Within rev-vdW-DF2, Co(CH2CHCH2)(CO)3 adsorbed on Co/Si-terminated CoSi(100) precovered with 15.4 H per nm² (1.56 nm² cell) (remark: this method missed its lab check on clean surfaces; an adsorbed state may be short-lived) is found to have a chemisorption or physisorption energy (negative if bound) of -0.80 eV and a ΔΔE_ads vs. clean surface (positive = weaker binding) of 1.20 eV.
Within HSE06 ΔSCF on r2SCAN+rVV10 geometries, a surface O atom (bonded to 2 Hf, and to Si of the adsorbate; level with the adsorbate-free surface's top heavy atom) beside reacted Si2H6 (split into H5Si2 (on Hf and O) and H (on Hf)) on bare monoclinic HfO2(001) (coverage 0.95 per nm²) (remark: its lab check passed, but had no case like this; the surface is metastable, as it has a lower form; other products may be lower) is found to have an O 1s core ionization energy (relative to the vacuum level of the surface with no adsorbate, calibrated using one experimental peak) of 537.28 eV and an O 1s chemical shift referenced to the substrate's own O 1s line of 1.23 eV.
The reaction C2H5* + H* → C2H6(g) (recombinative desorption) at two bonded surface atoms (Al-C2H5 and As-H) on otherwise uncovered (110) surface of AlAs (1.36 nm² cell) was studied in r2SCAN+rVV10, where its q_Bader of the reacting As atom at the TS equals -1.44 e, its q_Bader of the reacting Al atom at the TS equals 2.14 e, its q_Bader of the reacting H atom at the TS equals -0.15 e and its q_Bader of the reacting C atom at the TS equals -0.57 e.
An O atom (of a hydroxyl; neighbours Ga at 1.88 Å (which has 4 O), Ga at 1.89 Å (4 O); H at 0.998 Å; 1.0 Å from the defect) at an O vacancy holding two H (charge +2; as one H on metal and a hydroxyl; the missing O was bonded to 2 Ga and 2 Zn; nearest metals Ga at 1.9 Å, Zn at 1.9 Å, Ga at 2.4 Å, Zn at 2.5 Å and Zn at 3.3 Å) in amorphous Ga-Zn mixed oxide with a molar Ga-to-Zn ratio of 2:1 was studied in LAK ΔSCF on r2SCAN geometries (remark: a learned potential made the glass; without the cell's charged background, about 0.2 eV higher per unit of positive charge), where its O 1s core-level binding energy shift relative to the O average in the defect-free film equals 1.91 eV.
Al_Sn point defect in unsupported puckered 2D SnSe was studied in HSE06 hybrid DFT (remark: such sites, shapes and spins missed their lab check), where its net spin magnetic moment (q = +1) equals 0.0 μB, its d(Al–Se) to the nearest neighbour at q = +1 equals 2.39 angstrom, its Bader charge on Al (q = +1) equals 2.20 e, its net spin magnetic moment (q = 0) equals 1 μB, its d(Al–Se) to the nearest neighbour at q = 0 equals 2.38 angstrom and its Bader charge on Al (q = 0) equals 2.19 e.
One He atom in amorphous La2Si2O7 (at one cell's bottleneck, in a ring of 3 La, 2 Si and 5 O atoms, centred 1.85 Å from the nearest atom of the undisturbed glass, closest contact He to O 2.20 Å) was studied in r2SCAN+rVV10 (remark: not checked against measurements; a learned potential made the glass), where its overall permeation barrier along the optimal minimum-energy path (MEP) through the glass, referenced to the isolated gas species equals 0.58 eV, its activation energy for diffusion, from the most stable site to the top of the easiest path through the glass equals 0.56 eV and its change in the permeation barrier due to zero-point motion equals 0.06 eV.
An In atom (bonded to 5 O; 2.91 Å from the defect) at interstitial H (charge +1; as a hydroxyl; nearest metals In at 2.6 Å, Ga at 2.7 Å, In at 2.7 Å, In at 2.9 Å and In at 3.0 Å) in amorphous In-Ga-Zn oxide (In:Ga:Zn = 3:1:1) was studied in r2SCAN meta-GGA (remark: not checked against measurements; a learned potential made the glass; without the cell's charged background, about 0.2 eV higher per unit of positive charge; with the core hole its sign may differ), where its initial-state contribution to the In 1s binding energy shift from the average over In atoms in the defect-free film equals 0.27 eV and its initial-state In 1s core-level binding energy shift relative to the same atom in the defect-free structure equals 0.38 eV.
Within DD-PBE0 on HSE06 geometries, the Hf_Si-O_i associate in quartz (SiO2) (space group #154) (charge +2, spin 1, about C1 symmetry, nucleus: O with 1 Si at 1.62 Å and 1 Hf at 1.93 Å, 2.57 Å from the atom with the most spin) is found to have a ¹⁷O A_iso of -4.48 MHz, a ¹⁷O anisotropic hfi parameter (A∥ − a)/2 of -2.08 MHz, a nuclear quadrupole coupling constant of ¹⁷O of -3.47 MHz and a N↑ − N↓ in the atom's Voronoi cell of 0.019 electrons.
Zr(OH)4(H2O)2 + C4H6O5 = Zr(C4H4O5)(OH)2(H2O)2 + 2 H2O (aqueous) (ligand, in any protonation state: L-malate) was studied in r2SCAN-D4/SMD//B3LYP-D4 with 12 explicit outer waters (remark: not checked against measurements, and ωB97M-V/SMD's mean absolute error on binding constants is 2.5 log units), where its log K at 25 °C equals 6.4.
Within HSE06 hybrid DFT, Ru_Al in ordered AlSb0.75As0.25 (space group #215) (an ordered alloy, with the pure elements as reservoirs) (remark: a hybrid suits this metal reservoir poorly; not checked against measurements) is found to have a formation energy ΔEf with the Fermi level at the center of the bandgap of 2.13 eV, a q minimizing the formation energy E_f(q) at EF = Eg/2 above the VBM of 0.00 e, a formation energy E_f of the defect with charge +1 for a Fermi level at the top of the valence band of 1.73 eV, a formation energy E_f of the defect with charge 0 for a Fermi level at the top of the valence band of 2.13 eV and a formation energy E_f of the defect with charge -1 for a Fermi level at the top of the valence band of 3.20 eV.
Cd_i in N6 Ta5 (space group #193) was studied in r2SCAN meta-GGA, where its partial charge on cadmium from Bader analysis equals 1.17 e, its atomic magnetic moment of cadmium equals 0 μB, its defect relaxation volume equals 11.7 Å3 and its minimum Cd-N distance equals 2.24 angstrom.
Within r2SCAN+rVV10, an α-In2Se3-type monolayer of Al2SeTe2 (Se-Al-Te-Al-Te from the bottom) (the polar form is the one with its fourfold metal below, uniform polarization reversal at fixed lattice, starting with the fourfold metal below and sixfold above, s is the path length over all atoms) (remark: not checked against measurements) is found to have a height of the middle anion above the metals' mean at s = 0.37 Å of 0.40 angstrom, a height of the middle anion above the metals' mean at s = 0.75 Å of 0.37 angstrom, a height of the middle anion above the metals' mean at s = 1.27 Å of 0.28 angstrom, a height of the middle anion above the metals' mean at s = 1.63 Å of 0.22 angstrom, a height of the middle anion above the metals' mean at s = 2.03 Å of 0.13 angstrom and a height of the middle anion above the metals' mean at s = 2.52 Å of 0.00 angstrom.
Within PBE0-D3(BJ)//ωB97X-D3(BJ), the gas-phase reaction Ru(C2H5)(C5H5)(CO)2 + CH3SH → Ru(C2H5)(CH3S)(CO)2 + C5H6 (remark: the same calculation in ωB97M-V missed its lab check on activation energies; the saddle lies below the separated products; part of the path wasn't followed, so the barrier may be higher) is found to have a singlet TS enthalpy relative to isolated reactants (T = 298 K) of 90.2 kJ/mol.
An ordered monolayer of the phosphonic acid C2H7O3P (R-PO(OH)2 → RPO3H* + ½ H2, R = ethyl) on clean Au(111) single-crystal surface (3.43 molecules per nm², 1 per cell) was studied in rev-vdW-DF2 (remark: not checked against measurements; without the herringbone reconstruction), where its energy change per molecule on reaction of the gas with the uncoated surface (negative if energy is released) equals -0.51 eV, its monolayer formation energy per unit area from the uncoated surface and the gas (negative if favourable) equals -1.8 eV/nm² and its φ (uncoated substrate) equals 5.46 eV.
He_i in Si2 Ti1 (space group #63) (most stable site, He next to 5 Si) was studied in r2SCAN meta-GGA (remark: rough, from a coarse k-mesh), where its defect relaxation volume equals 8.3 Å3.
a substitutional fluorine impurity (F_O) in an amorphous oxide of Ga and Zn in the atomic ratio 1:5 (mean over sites) was studied in HSE06 + transition-state theory with r2SCAN prefactors (remark: a learned potential made the glass; not checked against measurements; a lower hop is often missed; one hop doesn't show how mobile it is), where its log10 k_hop for F relocating by its lowest-barrier hop, k in s⁻¹, q = +1, 100 °C equals -5.1, its log10 k_hop for F relocating by its lowest-barrier hop, k in s⁻¹, q = +1, 250 °C equals 0.1 and its log10 k_hop for F relocating by its lowest-barrier hop, k in s⁻¹, q = +1, 400 °C equals 3.1.